We ran r²SCAN+SOC on the Au-Ag-In compound AuAgIn4 (P4/mmm) and found that its atomic volume is 24 Å³ per atom. When LaYCu2Hf4N8 (Amm2) is calculated with HISS, the atomic volume is 12 Å³ per atom. We ran DFT-PBEsol on the Ni-Cu-Al compound Ni3Cu2Al (C2/m) and found that its atomic volume is 11 Å³ per atom. We ran r²SCAN+rVV10 on the Ti-Cu-Ni compound Ti5CuNi2 (I4/mmm) and found that its atomic volume is 14 Å³ per atom. When RuFeP4 (ruthenium iron phosphide) (P2/m) is calculated with r²SCAN+rVV10, the atomic volume is 14 Å³ per atom. We ran DFT-r2SCAN on Mg2Zn3Se4Te (R3m) and found that its atomic volume is 25 Å³ per atom. We ran GAM on WFe3Si2 (tungsten iron silicide) (P4/mmm) and found that its atomic volume is 11 Å³ per atom. We ran DFT-r2SCAN on ordered Ba0.5Ca1.5Ge (Pmc2_1) and found that its atomic volume is 31 Å³ per atom. When Ag3PO3 (R3c) is calculated with DFT-r2SCAN, the atomic volume is 14 Å³ per atom. We ran MACE-MPA-0 (machine-learned potential) on BaCaPt (P4/nmm) and found that its atomic volume is 32 Å³ per atom. We ran DFT-r2SCAN on the Hf-Ti-Rh-In compound HfTi2Rh4In (C2/m) and found that its atomic volume is 16 Å³ per atom. When LaPd2GaGe (lanthanum palladium gallium germanide) (P4/nmm) is calculated with r²SCAN+rVV10, the atomic volume is 19 Å³ per atom. We ran PET-OMat-S+D3(BJ) (machine-learned potential) on YSc2InN4 (P2/m) and found that its atomic volume is 12 Å³ per atom. We ran DFT-PBEsol on Hf2ZrMo3N6 (hafnium zirconium molybdenum nitride) (P-62m) and found that its atomic volume is 11 Å³ per atom. When ordered Ta0.75Nb0.25Au2 (Immm) is calculated with DFT-PBEsol, the atomic volume is 17 Å³ per atom. We ran DFT-r2SCAN on InGa2Al2N5 (indium gallium aluminum nitride) (I4mm) and found that its atomic volume is 10 Å³ per atom.